DFT results

Calculations on gaseous ZnMe(NEtMe) (name: (ethylmethylamido)(methyl)zinc) with ωB97X-D3(BJ) yield a Hirshfeld charge on the Zn atom of 0.49 e, a Hirshfeld charge on the methyl ligand of -0.22 e and a Hirshfeld charge on the ethylmethylamido ligand of -0.27 e.

With HISS, we obtain for a substitutional fluorine impurity (F_O) in amorphous In-Ga-Zn-O of composition In:Ga:Zn = 3:2:1 (per-site values, averaged) (remark: a learned potential made the glass; not checked against measurements) a reaction energy of filling the O vacancy (negative if favourable) (from ½F2, charge 0 when empty and +1 when filled, Fermi level at the conduction band minimum) of -4.68 eV and a reaction energy of filling the O vacancy (negative if favourable) (from ½F2, charge +2 when empty and +1 when filled, Fermi level at the conduction band minimum) of -5.15 eV.

With RPBE on r²SCAN+rVV10 geometries, we obtain for an MFM capacitor at V = 0 (film: Pca21 Hf0.5Zr0.5O2 (001), both electrodes: Mo (110)) (8 cation planes thick, ordered alloy, bcc Mo strained to fit the film, abrupt single-domain model, polarization counted from cubic fluorite, with 1 O added for each outermost cation at its top interface, polarized away from the top interface) (remark: not checked against measurements) a shift of the top interface's electron barrier from the stoichiometric interface's of 0.26 eV.

With rev-vdW-DF2, we obtain for loss of one Br atom from adsorbed SiBrCH3 to the surface, forming SiCH3* and Br*, on Si-terminated WSi2(112) in the tetragonal phase a Si-Br distance in the transition state (breaking bond) of 2.43 Å, a magnitude of the transition state's imaginary frequency (rigid slab) of 33 cm-1, a net Bader charge on the adsorbate in the transition state of -0.13 e and a zero-point correction to the forward barrier of -0.01 eV.

With r²SCAN+rVV10//rev-vdW-DF2, we obtain for the reaction CH3N(C)CH3* → CH3N(C)CH2* + H* on Cu(111) (remark: the same calculation in rev-vdW-DF2 missed its lab check) an activation barrier from the adsorbed reactant of 1.64 eV.

Calculations on one Ne atom in amorphous SiOCN with 11% H (modelled as Si40O40N18C10H14) (at one cell's bottleneck, in a ring of 7 Si, 2 N and 5 O atoms, centred 1.73 Å from the nearest atom of the undisturbed glass, closest contact Ne to O 2.31 Å, at the transition state) with r²SCAN+rVV10 (remark: the glass is a bond-switching model) yield a harmonic wavenumber of the guest with the glass held still (highest mode) of 360 cm-1 and a harmonic wavenumber of the guest with the glass held still (2nd highest mode) of 210 cm-1.

Calculations on the gas-phase dissociation BMeBr → BBr + CH3 with PBE0-D3(BJ)//ωB97X-D3(BJ) (remark: not checked against measurements) yield a bond dissociation energy at 0 K of 3.11 eV.

With r²SCAN + Boltzmann transport with a constant mean free path, we obtain for PdHg [P213, #198] (r²SCAN geometry) (remark: this method missed its lab check) an apparent carrier density from the size of the mean Hall coefficient at 295 K of 4.56 ×10²² cm⁻³ and a Hall mobility at 295 K per nm of mean free path of 1.05 cm²/(V s).

With r²SCAN+rVV10, we obtain for a vacuum-separated HfO2 (100) slab containing 6 cation planes and constructed from the non-centrosymmetric orthorhombic structure (space group Pca2_1) (polar axis along c, under +3% biaxial strain, clean surfaces) (remark: not checked against measurements) an energy of the equally strained crystal that it was cut from relative to the bulk monoclinic (P21/c) phase without strain of 131.0 meV per cation.

With r²SCAN+rVV10, we obtain for the reaction Ru(tmm)(CO)3 → Ru(tmm)(CO)2* + CO (Ru(tmm)(CO)3 = tricarbonyl(trimethylenemethane)ruthenium) at a full inhibitor layer of bis(dimethylamino)dimethylsilane (bound by SiMe2(NMe2)2 + H* → SiC4H12N* + C2H7N; 3.1 per nm²), less one molecule per cell, on a-Ta2O5 with a surface OH coverage of 4.7 per nm² (surface cell area 1.27 nm²) (remark: not checked against measurements; one patch of a glass that a learned potential made; other bonds change too; the slab has a lower form) a transition-state energy (relative to the separated reactants) of 1.31 eV, an activation barrier (from the adsorbed state) of 1.84 eV, a shift of the transition-state energy by the inhibitor (inhibited less uninhibited surface, each at its best site) of 0.62 eV, a reaction energy (from the separated reactants to the adsorbed products) of 0.95 eV and a reaction energy (from the separated reactants to the separated products) of 1.16 eV.

With LAK on r²SCAN geometries, we obtain for a Zn atom (neighbours O at 1.88, 1.92, 1.99 and 2.20 Å; nearest metal Zn at 2.62 Å; 4.67 Å from the defect) at an O vacancy (charge +1; the missing O was bonded to 5 Zn; nearest metals Zn at 2.2 Å, Zn at 2.2 Å, Zn at 2.3 Å, Zn at 2.4 Å and Zn at 2.7 Å) in non-crystalline Ga-Zn oxide of metal composition Ga:Zn = 1:5 (remark: not checked against measurements; a learned potential made the glass; it may ionize in a larger cell; the isotropic part lacks core polarization; this form is never the stable one in HSE06) an isotropic ⁶⁷Zn hyperfine coupling of 12.3 MHz, a principal ⁶⁷Zn hyperfine value (smallest in size) of 11.3 MHz, a principal ⁶⁷Zn hyperfine value (middle in size) of 11.7 MHz and a principal ⁶⁷Zn hyperfine value (largest in size) of 13.9 MHz.

Calculations on the isolated neutral Fe–W diatomic system (lowest electronic state found, unrestricted calculation) with scalar-relativistic ωB97M-V (remark: unlike r2SCAN's) yield a net number of unpaired spins (0.4 Å apart) of 0.00.